tetragonal Al2 Cr1 Ir2 Ni1 Ti2 (P-4m2, No. 115) was studied in r2SCAN (remark: doubtful), where its C13 equals 172.4 GPa, its C33 equals 244.9 GPa, its C44 equals 135.9 GPa, its maximum local spin moment equals 2.280 μ_B, its orbital magnetic moment of the most magnetic element equals 0.037 μ_B and its ν (Hill average) equals 0.317. tetragonal Nb-Zn-Sn compound NbZn2Sn (P4/mmm, No. 123) was studied in PBEsol, where its C13 equals 86.29 GPa, its C33 equals 185.8 GPa, its C44 equals 72.59 GPa and its ν (Hill average) equals 0.330. hexagonal iron cobalt germanide (FeCo6Ge) (P-6m2, No. 187) was studied in LDA, where its C13 equals 142.1 GPa, its C33 equals 420.7 GPa, its C44 equals 82.30 GPa, its maximum local spin moment equals 2.095 μ_B, its MAE (positive for easy axis) equals -0.117 meV per atom and its MAE density (easy axis if positive) equals -1.822 MJ/m³. Within r2SCAN, tetragonal Sc-Ni-Zn compound ScNi2Zn (P4/mmm, No. 123) is found to have a C13 of 103.1 GPa, a C33 of 215.3 GPa, a C44 of 59.88 GPa and a ν (Hill average) of 0.342. tetragonal Pd-Cu-Ag compound PdCu2Ag (P4/mmm, No. 123) was studied in HSE12s, where its C13 equals 112.1 GPa, its C33 equals 121.6 GPa, its C44 equals 72.64 GPa, its ν (Hill average) equals 0.358, its v_L (polycrystal) equals 4.104 km s⁻¹ and its polycrystalline transverse sound velocity equals 1.931 km s⁻¹. Within rev-vdW-DF2, rhombohedral P2 S2 Se1 (R-3m, No. 166) is found to have a C13 of 18.58 GPa, a C33 of 43.48 GPa, a C44 of 20.36 GPa and a ν (Hill average) of 0.241. Within PBEsol, tetragonal Ge1 S2 Sr1 (P4/mmm, No. 123) is found to have a C13 of 18.49 GPa, a C33 of 150.9 GPa, a C44 of 18.97 GPa, a ν (Hill average) of 0.265, a v_L (polycrystal) of 5.180 km s⁻¹ and a polycrystalline transverse sound velocity of 2.930 km s⁻¹. ZrTi3S8 (R-3m) was studied in HSE06+D3(BJ), where its C13 equals 13.87 GPa, its C33 equals 57.34 GPa, its C44 equals 6.27 GPa and its ν (Hill average) equals 0.282.